Relaxed structures from a DFT study of N on O's site near the interface of amorphous Al2O3 on amorphous InGa3Zn2O8

They can include metastable forms and reference structures, such as a clean host or a free molecule. Learned potentials proposed many of the starting structures, and made any amorphous part.

A periodic cell (Al104Ga60In20NO315Zn40, charge +3, net moment 2 μB), relaxed in HSE06:
540
Lattice="11 11 0 -11 11 0 0 0 25.3497" pbc="T T T"
O -3.087 9.397 0.212
Ga -2.667 4.05 0.325
O 7.884 9.497 0.282
O 0.331 9.931 0.273
O 0.34 20.985 0.302
O 5.561 7.147 0.403
Ga -2.527 15.098 0.428
In 2.496 3.924 0.5
In 2.603 14.919 0.459
O -5.407 7.227 0.63
Zn -3.378 11.328 0.679
Zn 7.599 11.412 0.706
Zn -7.363 11.716 0.694
Zn 3.653 11.694 0.695
Ga 3.488 7.355 0.946
Ga -1.37 9.12 0.928
Ga 5.572 16.277 0.947
Ga -1.363 20.158 0.935
Ga 3.536 18.388 0.971
O 1.583 7.763 1.13
Ga -5.489 16.204 1.057
O 3.731 16.504 1.143
O 3.679 5.491 1.179
O -1.99 5.563 1.171
In 0.042 6.242 1.248
O -5.212 14.188 1.239
O 5.857 14.215 1.185
O 1.62 18.813 1.206
O -1.878 16.589 1.252
In 0.137 17.284 1.335
O -2.04 2.919 1.645
O -7.659 10.147 1.736
O 3.333 10.106 1.72
O -7.966 13.31 1.699
O 3.041 13.301 1.688
O -1.948 13.898 1.662
Zn 0.01 13.91 1.724
O 0.401 1.063 1.813
Zn -0.105 2.928 1.752
O 0.397 12.022 1.776
Zn 1.48 9.721 1.896
Zn -9.509 9.755 1.931
O -1.969 10.582 2.13
O -4.682 11.363 2.145
O 9.043 10.616 2.157
O 6.309 11.39 2.186
O 0.842 4.508 2.304
O -1.065 7.843 2.321
O 0.877 15.491 2.337
O -1.069 18.895 2.346
Ga -4.93 13.083 2.644
Ga 6.071 13.13 2.618
O 4.023 7.825 2.707
O -4.961 5.551 2.77
Zn -2.637 6.451 2.812
O -6.992 7.851 2.754
O -4.99 16.573 2.812
O 7.257 8.045 2.944
Zn -2.595 17.489 2.853
O -3.712 8.039 3.031
Ga -0.679 11.405 3.169
Ga 10.334 11.418 3.197
Zn -2.321 3.684 3.367
Ga -5.325 7.318 3.354
Ga 5.669 7.344 3.408
Ga -7.091 9.886 3.448
Ga 3.909 9.885 3.435
In -3.673 10.037 3.445
In 7.339 10.042 3.433
Zn -2.245 14.646 3.399
Ga -8.131 13.023 3.475
Ga 2.881 13.029 3.474
O 0.422 9.867 3.599
O 0.436 20.89 3.63
O 0.975 6.748 3.821
O 0.962 17.745 3.808
O -3.683 13.424 3.947
O -6.308 13.55 3.878
O 4.688 13.577 3.856
Zn -6.179 15.589 3.946
Zn 4.821 15.614 3.905
Ga -0.246 8.113 3.968
O 7.286 13.447 3.969
Ga -0.233 19.14 3.982
Ga 1.317 4.839 4.071
O -8.069 11.361 4.146
O 2.931 11.355 4.125
Ga 1.329 15.828 4.091
Zn 2.831 7.153 4.215
Zn 2.82 18.162 4.239
O -0.99 1.89 4.307
O -2.301 5.276 4.346
O -0.978 12.879 4.294
O -2.314 16.263 4.348
O 5.481 9.701 4.356
O -5.522 9.765 4.379
O 1.808 2.987 4.568
O 1.819 13.97 4.588
O 3.141 5.257 4.656
O 3.145 16.261 4.658
O -2.328 10.682 4.93
O 8.661 10.682 4.941
O -7.99 8.913 4.997
O 3.011 8.907 4.972
Zn 1.67 10.341 5.127
O -5.766 7.226 5.163
O 5.225 7.217 5.195
Zn -9.315 10.354 5.157
Ga -2.682 12.507 5.244
Ga 8.313 12.515 5.239
O -0.951 8.024 5.626
Ga -5.518 13.44 5.595
Ga 5.505 13.467 5.566
O -5.092 15.246 5.641
O 5.909 15.274 5.619
O -0.97 19.014 5.619
O 0.539 4.72 5.793
O 0.543 15.709 5.804
Zn -0.338 2.968 5.906
Zn -0.314 13.943 5.907
Ga -6.335 8.845 5.958
Ga 4.64 8.841 5.971
O -4.343 12.149 6.139
O 6.647 12.145 6.119
In -3.217 5.013 6.248
In -3.217 15.996 6.25
Zn 4.773 5.86 6.43
Zn 4.78 16.877 6.407
O -2.263 2.865 6.516
In 2.43 3.847 6.528
O -2.249 13.861 6.511
In 2.445 14.842 6.538
Zn -0.251 6.336 6.591
Zn -0.262 17.329 6.59
In -1.896 9.555 6.693
In 9.099 9.555 6.696
O 0.616 10.29 6.687
O -6.962 13.429 6.744
O 4.061 13.435 6.73
O 0.605 21.288 6.695
O -6.449 10.432 6.973
O 4.536 10.433 6.973
O -3.912 9.155 7.21
O 7.077 9.156 7.217
O 0.937 2.487 7.444
Ga -4.685 10.801 7.402
Ga 6.307 10.806 7.382
O 1.335 18.058 7.438
O -1.803 5.731 7.485
O 1.312 7.071 7.488
O 0.948 13.476 7.45
O -1.811 16.72 7.491
O -4.702 6.01 7.646
O 3.601 5.075 7.735
O -6.772 8.028 7.749
O 3.624 16.079 7.729
O -4.711 16.993 7.664
O 4.211 8.034 7.76
Ga 0.855 8.763 7.794
Zn -9.533 11.615 7.766
Zn 1.492 11.605 7.77
Ga 0.86 19.742 7.771
O -2.169 11.245 8.065
O 8.847 11.239 8.076
Ga 4.44 12.903 8.439
O -0.893 19.804 8.431
O -0.893 8.884 8.492
Ga -6.575 12.893 8.452
In -2.982 13.196 8.481
In 8.024 13.201 8.488
Ga -7.145 9.758 8.631
Ga 3.853 9.772 8.649
Zn 2.857 6.692 8.701
O 6.116 12.147 8.7
O -4.891 12.151 8.712
Zn 2.865 17.698 8.678
In -4.83 7.808 8.773
In 6.152 7.807 8.779
O -8.954 9.466 8.924
O 2.042 9.505 8.932
O -7.873 11.704 8.858
O 3.14 11.727 8.879
Ga -5.576 15.809 8.948
Ga 5.433 15.818 8.923
O -3.887 3.986 9.026
O -3.899 14.97 9.064
Ga 0.356 2.735 9.222
Zn -2.222 5.113 9.245
Ga 0.348 13.722 9.224
Zn -2.238 16.091 9.248
O -1.365 3.205 9.527
O -1.377 14.187 9.525
O -5.529 9.684 9.601
O 5.462 9.685 9.62
O 4.483 14.283 9.639
O 0.249 0.858 9.682
O 0.244 11.853 9.683
O -6.534 14.274 9.65
O 1.591 3.942 9.841
Ga -1.41 10.899 9.76
Ga 9.578 10.94 9.784
O 1.597 14.936 9.823
O -6.156 6.282 9.941
O 4.819 6.28 9.947
Ga -1.507 7.9 9.922
Ga -1.532 18.871 9.863
O -3.226 7.308 9.966
O -3.25 18.287 9.969
Zn -9.077 11.004 10.338
O -0.953 6.229 10.39
Zn 1.92 11.05 10.367
O -0.972 17.212 10.375
O 2.09 6.906 10.631
Zn -4.724 11.21 10.568
Zn 6.285 11.226 10.562
O -2.791 11.962 10.559
O 8.206 12.003 10.555
O 2.072 17.893 10.594
Ga 3.053 3.314 10.819
Ga 3.074 14.333 10.807
O -1.234 20.441 10.934
O -1.219 9.46 10.998
In 0.719 16.386 11.141
In 0.728 5.399 11.198
O -8.034 9.765 11.342
O 2.949 9.802 11.362
O -8.568 12.705 11.501
O 2.432 12.759 11.537
In -1.856 2.6 11.653
Zn -3.162 6.285 11.726
Ga 4.389 6.333 11.743
In -1.883 13.536 11.659
Zn -3.186 17.273 11.74
Ga 4.44 17.324 11.737
Ga 2.16 8.279 11.884
Ga 2.166 19.246 11.865
O -0.043 3.576 12.03
O 3.523 4.636 12.027
O -0.041 14.492 11.968
O 3.551 15.639 12.027
O -2.871 4.407 12.105
O -5.692 11.96 12.084
O 5.325 11.986 12.076
O -2.786 15.41 12.162
O 6.035 6.844 12.406
O -4.931 6.886 12.387
Zn -7.348 11.106 12.537
Zn 3.682 11.137 12.535
O -0.727 1.075 12.771
Ga 1.059 1.478 12.769
Ga -1.164 9.083 12.848
Ga 1.084 12.563 12.836
Ga -1.185 20.035 12.759
O -0.696 12.09 12.866
O 3.466 18.411 12.931
O 3.456 7.452 12.955
O -2.503 7.804 12.97
O 0.616 8.326 13.01
O -2.561 18.815 12.95
O 0.596 19.271 12.97
O 0.703 5.641 13.32
O 0.604 16.594 13.255
Ga -4.819 12.793 13.425
Ga 6.179 12.786 13.449
Ga -4.264 8.209 13.518
Ga 6.671 8.198 13.53
O -9.082 10.992 13.504
O 2 11.103 13.546
O -2.976 13.067 13.646
O 8.016 13.068 13.616
O -5.019 14.605 13.656
O 5.96 14.601 13.713
Al 0.01 15.022 13.672
Zn -6.886 15.066 13.734
Al -3.194 4.035 13.799
Al 0.143 4.044 13.786
O -4.438 9.994 13.805
O 6.518 9.984 13.815
Al -3.194 15.034 13.836
Zn 4.074 15.072 13.757
O 1.347 2.756 13.993
O 1.251 13.86 14.107
Al 0.674 17.996 14.247
Al 0.718 7.067 14.297
O 9.682 10.007 14.315
O -1.339 10.022 14.426
O -1.471 4.002 14.53
Ga 9.42 11.937 14.521
Ga -1.558 11.938 14.603
O -1.466 15.016 14.633
O -3.503 5.559 14.747
Al -7.285 7.429 14.733
Al 3.74 7.482 14.753
O -3.521 16.534 14.811
O 4.138 5.657 14.963
O -5.275 7.546 15.036
O 4.182 16.656 15.004
O 5.682 7.576 15.058
O -7.688 9.213 15.062
O 3.369 9.273 15.127
Al -9.064 10.387 15.131
O -5.484 12.302 15.138
Al 2.029 10.484 15.158
O 5.514 12.275 15.157
O 2.072 17.749 15.246
O -0.737 18.23 15.248
O 2.097 6.819 15.334
O -0.665 7.302 15.333
Al -4.504 10.793 15.339
Al 6.479 10.747 15.369
O 3.275 3.356 15.47
O 3.292 14.397 15.512
Al -5.129 5.692 15.553
Al -5.187 16.782 15.568
Al -2.228 6.482 15.663
Al -1.101 19.955 15.739
O -0.444 1.878 15.833
Al 1.477 2.451 15.763
O 0.807 4.248 15.826
Al 2.514 5.064 15.783
Al -2.291 17.472 15.778
Al -1.084 9.009 15.927
O 8.09 11.315 15.893
O -0.469 12.904 15.94
Al 1.446 13.517 15.874
Al 2.569 16.108 15.905
O -2.775 8.182 16.03
O 0.663 9.702 16.013
O -2.932 11.352 15.965
O -8.743 11.868 16.023
O 2.293 11.963 16.081
Al -6.228 13.645 16.147
Al 4.805 13.651 16.147
O 0.586 20.591 16.066
O 0.88 15.284 16.19
O -2.721 19.209 16.156
Al -1.106 3.572 16.299
Al -1.159 14.565 16.423
O -5.232 15.084 16.431
O 5.862 15.053 16.44
O -5.264 9.743 16.517
Al -4.475 8.091 16.648
O 5.786 9.706 16.609
Al -6.944 9.302 16.664
Al 4.09 9.316 16.755
O -2.79 2.873 16.875
O -1.917 5.185 16.869
Al 6.65 8.109 16.938
O -2.903 13.903 16.94
O -1.983 16.194 17.013
O -4.272 6.269 17.097
O -6.826 7.628 17.068
O -4.31 17.301 17.078
O 4.108 7.635 17.158
Al -3.703 15.508 17.223
Al -3.603 4.396 17.279
Al 8.075 12.227 17.411
O 2.603 5.207 17.532
Al -2.986 12.243 17.494
O -8.092 10.105 17.612
O -6.691 12.858 17.632
O 1.614 2.519 17.726
Al 1.17 9.684 17.726
O 2.953 10.212 17.668
O 4.37 12.981 17.681
O 2.73 16.316 17.651
O 1.604 13.541 17.843
Al 1.13 20.547 17.804
Al -8.315 11.922 17.866
Al 2.76 12.057 17.928
Al 2.75 6.903 17.968
O 1.399 8 18.125
O -0.801 9.178 18.068
O -0.558 3.501 18.155
Al 1.253 15.375 18.22
Al 2.998 17.978 18.197
Al 1.242 4.286 18.317
O -4.434 11.502 18.325
O 6.623 11.726 18.287
O -0.64 14.489 18.252
O 1.508 18.908 18.276
O -4.114 8.365 18.366
O 9.472 11.844 18.427
O -0.673 20.102 18.384
Al 0.019 1.807 18.47
O -1.601 11.886 18.533
O 0.266 5.771 18.616
O 7.025 8.668 18.605
O -10.02 11.191 18.558
O 0.925 11.205 18.627
Al -0.003 12.84 18.587
O 0.198 16.778 18.587
Al -3.661 6.697 18.848
Al -0.216 7.499 18.847
Al -1.422 5.076 18.851
O -3.353 4.757 19.006
O -1.917 6.866 18.971
Al -1.392 16.092 18.956
Al -4.424 9.884 19.102
Al -5.912 12.331 19.111
N -3.535 15.43 19.142
Al -0.153 18.455 19.055
Al 5.23 12.672 19.218
O -1.985 17.813 19.239
Al -1.441 10.311 19.353
Al 6.485 10.252 19.358
Al 9.574 10.359 19.405
O 3.292 6.71 19.647
O -7.51 11.695 19.67
O 3.433 12.023 19.681
O 4.88 9.411 19.771
O -5.971 9.487 19.842
O 3.626 17.86 19.838
Al -3.449 18.53 19.872
O 1.901 4.147 20.063
O -4.909 6.37 20.058
O -3.002 10.046 20.14
O -4.314 15.262 20.058
O 1.931 15.329 20.077
O 0.542 1.88 20.188
O 5.922 6.722 20.198
O 8.04 10.357 20.247
O 6.161 13.894 20.187
Al 4.527 7.797 20.272
O 0.561 12.927 20.294
Al -9.938 11.154 20.44
O -5.064 12.881 20.444
O -8.953 9.64 20.535
Al 1.081 11.181 20.498
O -1.121 4.825 20.605
O 0.182 7.7 20.585
O 2.243 9.778 20.617
O 5.716 11.514 20.569
Al 6.301 15.658 20.559
Al -5.864 7.787 20.696
Al 3.909 10.626 20.683
O -1.135 15.762 20.71
Al 2.82 5.449 20.781
Al -7.296 10.209 20.769
O -0.507 10.414 20.813
Al 3.078 16.504 20.814
O 0.251 18.469 20.778
O -0.512 21.432 20.884
Al 1.417 14.081 21.238
Al 1.282 2.983 21.279
Al -0.053 6.084 21.362
O 4.482 15.561 21.362
O 4.282 4.698 21.5
O 7.564 8.131 21.496
Al 1.74 8.227 21.519
Al -5.119 16.522 21.466
Al 6.762 12.718 21.569
Al 0.202 16.814 21.58
Al 1.785 19.143 21.583
O -4.511 8.381 21.688
O 1.685 6.267 21.829
O 3.663 8.046 21.819
O -7.262 8.417 21.849
Al -3.331 9.59 21.842
Al 8.01 9.723 21.929
Al -4.154 12.841 21.851
O -3.642 4.892 22.041
O 8.436 13.407 22.012
O 1.975 17.297 21.957
Al -1.907 4.248 22.111
O -2.525 13.526 22.147
O -9.791 11.474 22.21
Al -1.977 15.392 22.223
O 1.113 11.42 22.295
O 2.778 13.479 22.267
O -8.265 13.559 22.314
O -3.609 16.109 22.338
O 0.198 3.731 22.413
O -6.969 11.027 22.399
O 0.518 15.031 22.424
O 3.999 10.941 22.492
O -4.079 11.135 22.538
Al -0.308 10.276 22.632
O -1.155 6.093 22.745
O 7.079 11.084 22.677
Al 4.259 14.382 22.661
Al -0.161 21.342 22.698
O -1.84 9.175 22.758
Al -6.807 14.435 22.756
O 5.738 13.434 22.854
O -1.054 17.05 22.87
O 5.383 6.423 23.046
O 0.883 8.868 23.023
Al -8.373 11.913 23.045
O -5.197 13.738 22.965
O -1.625 20.302 22.983
Al 2.58 11.858 23.058
O 0.999 19.924 23.071
O -5.902 6.433 23.255
Al -4.312 5.834 23.396
Al 4.372 7.853 23.413
Al -6.669 7.953 23.452
Al -5.575 10.822 23.496
Al 5.49 10.848 23.49
Al -1.677 7.552 23.559
Al 8.897 12.897 23.649
Al -1.551 18.599 23.565
Al -2.029 12.957 23.761
Al -4.132 16.928 23.807
O 5.564 9.114 23.937
O -0.864 11.642 23.973
O 10.21 11.73 23.951
O -1.663 3.716 24.054
Al 0.128 4.003 24.112
O -3.322 7.151 24.061
O -5.513 9.187 24.124
O -1.568 14.748 24.102
Al 0.224 15.07 24.132
O -3.16 18.267 24.257
O 4.156 14.488 24.424
O 3.023 7.951 24.537
O -6.882 14.585 24.503
O -7.984 8.044 24.611
O -8.795 11.626 24.687
O 2.215 11.582 24.714
O -4.275 4.685 24.83
Al 1.161 8.411 24.756
O -5.848 11.924 24.829
Al -5.204 13.622 24.826
Al 5.802 13.582 24.762
Al 1.205 19.467 24.814
O 5.228 11.841 24.913
O -3.388 12.914 24.875
O 7.612 12.954 24.858
O 1.001 5.243 24.961
O -0.625 7.751 24.974
O -0.543 18.769 25.025
Al -4.315 8.248 25.058
Al 6.704 8.344 25.1
O 0.67 13.666 25.113
O -4.178 15.694 25.051
O 1.083 16.246 25.056
O 0.657 2.702 25.184
Al 0.538 0.847 25.315
Al 0.537 11.797 25.285
